DFT results

trigonal Sn$_{5}$Te$_{7}$ (space group No. 164), antimony-for-tin substitution (SbSn) (site 2 of 3), on 1 of 15 sublattice sites by HSE06 (remark: doubtful: it includes the strain energy of another functional's geometry) → substitution energy 0.26 eV
tetragonal ordered In$_{0.25}$Ga$_{0.25}$Al$_{0.5}$P (space group No. 121), tin-for-aluminum substitution (SnAl), on 1 of 16 sublattice sites by r2SCAN+D3(BJ)-ATM (remark: doubtful) → substitution energy 2.44 eV
cubic perovskite BaNbO3 (space group Pm-3m), Ta substituting for Nb, 1 in 8 by PBEsol → substitution energy -0.25 eV
YScSb2 (space group R-3m), Sn substituting for Sb, 1 in 14 by r2SCAN+SOC (remark: doubtful: it includes the strain energy of another functional's geometry) → substitution energy 1.42 eV
In5Ga2P3Sb4 (space group Cm), Si substituting for In (site 3 of 5), 1 in 15 by SOGGA (remark: doubtful) → substitution energy 0.56 eV
monoclinic LaCu$_{6}$In$_{6}$ (space group No. 12), gold-for-copper substitution (AuCu) (site 1 of 2), on 1 of 12 sublattice sites by BLYP (remark: doubtful: it includes the strain energy of another functional's geometry) → substitution energy -0.52 eV
cubic W (tungsten) (space group No. 223), substitutional nickel (NiW) (12-fold site), on 1 of 32 sublattice sites by MACE-MPA-0 (machine-learned potential) → substitution energy 0.17 eV
tetragonal Co$_{3}$Si (space group No. 140), zinc-for-silicon substitution (ZnSi), on 1 of 8 sublattice sites by HSE06 (remark: doubtful: it includes the strain energy of another functional's geometry) → substitution energy 0.62 eV
InGaAl3N5 (space group Cm), Zn substituting for Al (site 2 of 3), 1 in 9 by HSE06 (remark: doubtful: it includes the strain energy of another functional's geometry) → substitution energy 5.05 eV
Ba2V3O9 (space group P21), W substituting for V (site 2 of 3), 1 in 6 by PBEsol → substitution energy 1.18 eV
orthorhombic Hf$_{4}$BN$_{2}$ (space group No. 63), oxygen-for-nitrogen substitution (ON), on 1 of 12 sublattice sites by MACE-MPA-0 (machine-learned potential) → substitution energy -1.70 eV
monoclinic In$_{3}$Ga$_{2}$AlN$_{6}$ (space group No. 3), oxygen-for-nitrogen substitution (ON) (next to 2 Ga and 2 In), on 1 of 12 sublattice sites by r2SCAN → substitution energy -1.69 eV
tetragonal La$_{2}$IrRhP$_{2}$O$_{2}$ (space group No. 115), manganese-for-rhodium substitution (MnRh), on 1 of 4 sublattice sites by PBEsol (remark: doubtful) → substitution energy -0.50 eV
orthorhombic HfCrCo (space group No. 38), iron-for-cobalt substitution (FeCo) (next to 2 Co, 4 Cr and 6 Hf), on 1 of 12 sublattice sites by PBEsol → substitution energy 0.06 eV
orthorhombic ordered Hg$_{0.25}$Zn$_{0.75}$Te (space group No. 31), sulfur-for-tellurium substitution (STe) (site 1 of 3), on 1 of 16 sublattice sites by mBEEF (remark: doubtful: it includes the strain energy of another functional's geometry) → substitution energy -0.17 eV
monoclinic In$_{7}$As$_{5}$Sb$_{2}$ (space group No. 12), tin-for-antimony substitution (SnSb), on 1 of 4 sublattice sites by r2SCAN → substitution energy 0.30 eV